Formula & Space group & Method & Result \\
\hline
Cu2SrBa2 & #127 & DFT (r2SCAN) & average volume per atom 35.5 Å^3/atom \\
SnNiAs & #31 & DFT (r2SCAN) & Ni 3d PDOS at EF (states/eV/Ni atom) 0.22; Sn 5s PDOS at EF (states/eV/Sn atom) 0.026; Sn 5p PDOS at EF (states/eV/Sn atom) 0.22; As 4s PDOS at EF (states/eV/As atom) 0.028; As 4p PDOS at EF (states/eV/As atom) 0.31 \\
PaTlOS2 & #123 & DFT (r2SCAN) & r²SCAN bandgap excluding SOC 1.62 eV \\
SnRhLa3 & #38 & DFT (r2SCAN) & main component Vzz of the EFG tensor at Rh 18.8 ×10²¹ V/m²; EFG asymmetry parameter η at the Rh site 0.54; main component Vzz of the EFG tensor at Sn -2.63 ×10²¹ V/m²; EFG asymmetry parameter η at the Sn site 0.58 \\
AlCuIrMg & #216 & DFT (r2SCAN) & shortest Ir–Al distance 2.62 Å; shortest Mg–Cu distance 2.62 Å; shortest Mg–Ir distance 2.62 Å \\
La2Ni2Ru & C2/c & DFT (r2SCAN) & CIELAB lightness L* 80; colour parameter a* 1; b* 2; CIELAB chroma 2 \\
ReNd2C2 & #62 & DFT (r2SCAN) & Nd 5d PDOS at EF (states/eV/Nd atom) 0.47; Re 5d PDOS at EF (states/eV/Re atom) 0.48; C 2p PDOS at EF (states/eV/C atom) 0.13 \\
AmRb4O4 & #12 & DFT (r2SCAN) & magnetic moment at the Am site 4.64 μB \\
OsCoCaO6 & #149 & r2SCAN+U & absolute local spin moment on Os including SOC 0.35 μB \\
Hf2NiYN4 & #63 & hybrid DFT (HSE06) & magnitude of the largest Ni magnetic moment within atomic spheres 0.87 μB \\
C36H26S4 & #2 & r2SCAN+rVV10 shifted to the HSE06 gap & long-wavelength limit of the optical refractive index n∞ 2.53; high-frequency dielectric constant 6.40; Δn (long-wavelength limit) 1.224; birefringence (λ = 589 nm) 4.423; photon energy hν at the 1 per micron onset of direct absorption 1.33 eV; calculated excess of the optical onset over the energy gap 0.00 eV \\
VNb3S8 & #166 & r2SCAN+rVV10 & Nb 4d PDOS at EF (states/eV/Nb atom) 0.73; V 3d PDOS at EF (states/eV/V atom) 1.14; S 3p PDOS at EF (states/eV/S atom) 0.17 \\
C10H17Cl5ORuS2 & P-1 & r2SCAN+rVV10 & conduction-band effective mass 19.00 m₀ \\
AuTe2Br & #8 & r2SCAN+rVV10 & average QTAIM atomic volume of Au 24.5 Å^3; average QTAIM atomic volume of Te 30.4 Å^3; average QTAIM atomic volume of Br 33.9 Å^3 \\
Nb4CoS8 & #194 & DFT (r2SCAN) & mean net atomic charge of Co from Bader analysis 0.88 e; mean net atomic charge of Nb from Bader analysis 1.63 e; mean net atomic charge of S from Bader analysis -0.92 e \\
Mo4ThCs4O16 & #13 & DFT (r2SCAN) & E_f -2.50 eV per atom \\